First-principles data

Q: What does PET-MAD-S 1.6 (machine-learned potential) give for RbRaF₆ (space group Pm3̄, No. 200) ([001] axis strained uniaxially by -1%)?
A: The volume is 15.6 Å³/atom.

Task: estimate the DFT (PBEsol) result for Mg₂ZnN₂ (space group I4/mmm, No. 139) (under an applied pressure of 8 GPa).
Answer: volume 11.2 Å³/atom

Q: What does DFT (r2SCAN) give for BaGeF4 (space group Amm2)?
A: The volume is 18.1 Å³/atom.

Task: estimate the PET-OMAD-S (machine-learned potential) result for Mg₆IrRh₂Cu₃ (space group C2/m, No. 12) (under an applied pressure of 6 GPa).
Answer: volume 14.0 Å³/atom

Task: estimate the DFT (r2SCAN) result for Ag₃NbSe₂Te₂ (space group Cmm2, No. 35).
Answer: volume 31.4 Å³/atom

Q: What does r2SCAN+rVV10 give for K₂CoF₂Br₂ (space group C2/m, No. 12)?
A: The volume is 21.8 Å³/atom.

Task: estimate the SCAN+rVV10 result for LiCa₄P₃N₆ (space group Im3̄m, No. 229).
Answer: volume 14.5 Å³/atom

Task: estimate the DFT-LDA result for VPtAl2 (space group P4/mmm).
Answer: volume 13.7 Å³/atom

Q: What does optPBE-vdW give for V3S5Se (space group P3m1)?
A: The volume is 18.6 Å³/atom.

Task: estimate the DFT-LDA result for ZnNbF₆ (space group P312, No. 149).
Answer: volume 11.9 Å³/atom

Task: estimate the PET-OMAD-S (machine-learned potential) result for Ag2ZnSnS4 (space group I-42m) (+1.5% biaxial strain in the (001) plane).
Answer: volume 22.5 Å³/atom

Task: estimate the vdW-DF-cx result for ScSb3Se4TeS (space group Pm).
Answer: volume 26.3 Å³/atom

Task: estimate the DFT (r2SCAN) result for RbKAu2S2 (space group Amm2).
Answer: volume 29.0 Å³/atom

Q: What does DFT (r2SCAN) give for W₂Ti₄C₅Si (space group P3m1, No. 156)?
A: The volume is 11.3 Å³/atom.

Q: What does SevenNet-0 (machine-learned potential) give for Zn₂BiSbO₆ (space group R3̄, No. 148)?
A: The volume is 13.5 Å³/atom.

Q: What does PBEsol+SOC give for ThOsH₆ (space group R3̄m, No. 166)?
A: The volume is 8.3 Å³/atom.

Q: What does PET-OMat-S (machine-learned potential) give for V₆NiPt (space group Pm3̄, No. 200)?
A: The volume is 13.4 Å³/atom.

Task: estimate the DFT (r2SCAN) result for InBN₂ (space group P4̄m2, No. 115).
Answer: volume 10.0 Å³/atom

Q: What does hybrid DFT (HSE06) give for ordered Ta₀.₂₅Nb₀.₇₅P (space group Cm, No. 8)?
A: The volume is 15.6 Å³/atom.

Q: What does DFT (r2SCAN) give for Ga₂Al₅P₄Sb₃ (space group R3m, No. 160) (under biaxial strain of +1.5% in the (112̄0) plane)?
A: The volume is 24.5 Å³/atom.

Q: What does HSEsol give for ScMo₅ (space group C2/m, No. 12) (under biaxial strain of -0.75% in the (001) plane)?
A: The volume is 15.6 Å³/atom.

Task: estimate the DFT (r2SCAN) result for Co4Ti3Ni (space group Im-3m).
Answer: volume 12.4 Å³/atom

Q: What does DFT (r2SCAN) give for ZnTeO₄ (space group P2/c, No. 13) (under an applied pressure of 8 GPa)?
A: The volume is 10.6 Å³/atom.

Q: What does DFT (r2SCAN) give for Na₂MgCl₄ (space group Cmmm, No. 65)?
A: The volume is 24.0 Å³/atom.

Task: estimate the DFT (r2SCAN) result for NbW₂MoC₄ (space group Cmm2, No. 35).
Answer: volume 10.7 Å³/atom

Task: estimate the PET-MAD-S 1.6 (machine-learned potential) result for Zr5Li (space group P4/mmm).
Answer: volume 22.5 Å³/atom

Task: estimate the DFT (r2SCAN) result for ordered Sn₀.₄Ge₀.₆ (space group R3m, No. 160).
Answer: volume 27.6 Å³/atom

Task: estimate the DFT (PBEsol) result for Ba4S3Te (space group Pmmm).
Answer: volume 34.3 Å³/atom

Q: What does MACE-MPA-0 (machine-learned potential) give for EuVNiAs2 (space group I-4m2) (remark: doubtful: it relaxed to a cell whose proportions differ from the given one's by over 8%)?
A: The volume is 18.9 Å³/atom.

Task: estimate the BEEF-vdW result for NbWSSe₃ (space group P3m1, No. 156) (under biaxial strain of -1.6% in the (0001) plane).
Answer: volume 21.8 Å³/atom

Q: What does DFT-LDA give for YPdAlSi₂ (space group I4̄m2, No. 119)?
A: The volume is 16.3 Å³/atom.

Task: estimate the r2SCAN+D3(BJ)-ATM result for SrBi₂O₄ (space group C2/m, No. 12) (under biaxial strain of +1.5% in the (100) plane).
Answer: volume 18.6 Å³/atom